[optB88-vdW//r2SCAN+rVV10] clean Cu(111) surface, inhibitor layer of aniline (bound by aniline → C6H6N* + ½ H2), surface cell area 1.48 nm² (remark: r2SCAN+rVV10 missed its lab check on layers' densities and losses; the full layer is unfavourable at 200 °C and 100 Pa): reaction energy per newly adsorbed molecule as the surface density rises from 4.7 to 5.4 molecules/nm² = 0.15 eV, reaction energy per newly adsorbed molecule as the surface density rises from 5.4 to 6.1 molecules/nm² = 4.80 eV
[LAK] hexagonal YNiIn (P6̄2m), at the r2SCAN equilibrium geometry: ballistic conductance per unit area across the (0001) plane = 0.644 ×10¹⁵ S/m², ballistic conductance per unit area across the (101̄0) plane = 0.404 ×10¹⁵ S/m², ballistic conductance per unit area across the (112̄0) plane = 0.411 ×10¹⁵ S/m², ballistic conductance per unit area across the (101̄1) plane = 0.654 ×10¹⁵ S/m²
[PBEsol on r2SCAN geometries] cubic ZnSe (F4̄3m), intrinsic stacking fault (ISF) on (111), ε∥ = −2% (biaxial, in-plane, tension positive): electron potential energy discontinuity at the fault, positive if higher on the cation-face side = -0.006 eV
[r2SCAN+rVV10] amorphous SiO₂ surface with an OH density of 4.1 nm⁻², reaction [C2H3O2]* + Ru(PhEt)(Et-chd) → [C2H3O2]Ru(PhEt)* + Et-chd (Ru(PhEt)(Et-chd) = (1-ethyl-1,4-cyclohexadiene)(ethylbenzene)ruthenium) at a full inhibitor layer of acetic acid (bound by AcOH + OH* → C2H3O2* + H2O; 3.4 per nm²), less one molecule per cell,, surface cell area 1.45 nm² (remark: not checked against measurements; one patch of a glass that a learned potential made; the slab has a lower form): ΔE_rxn (separated reactants → separated products) = 2.33 eV
[r2SCAN+rVV10] pristine NiAl(110), surface Al atom (bonded to 6 Ni and 4 Al, and to C of the adsorbate; level with the adsorbate-free surface's top heavy atom; one of 2 alike) beside intact adsorbed CF, adsorption density 1.08 nm⁻² (remark: at best metastable, as a reacted form is lower): minimum bond distance r_min(Al–Ni) = 2.48 Å, d_max(Al–Ni) = 2.59 Å, smallest bond length d(Al–Al) = 2.86 Å, longest Al-Al bond distance = 2.95 Å, Al–C bond length to the adsorbate = 2.16 Å
[DD-PBE0 on HSE06 geometries] beta-Si₃N₄, silicon-site manganese (Mn_Si), charge 0, spin 3/2, about Cs symmetry, nucleus: Si with 4 N at 1.69 to 1.74 Å, 2.97 Å from the atom with the most spin, mean of 2 alike (remark: the isotropic part lacks core polarization): isotropic hyperfine constant a(²⁹Si) = -7.14 MHz, anisotropic ²⁹Si hyperfine constant b (A∥ = a + 2b) = -0.73 MHz
[r2SCAN+rVV10] SiH3(NEt2) adsorbed on bare W(110), 0.88 intact molecules per nm²: net QTAIM charge of the adsorbate = -0.66 e, ΔWF on adsorption = -0.98 eV
[PW6B95-D3(BJ)//ωB97X-D3(BJ)] the product complex of the gas-phase silylation MoBr4 + Si2H6 → Mo(SiH3)Br3 + SiH3Br, triplet (remark: not checked against measurements): enthalpy change from the free reactants at 298 K = -12.6 kJ mol⁻¹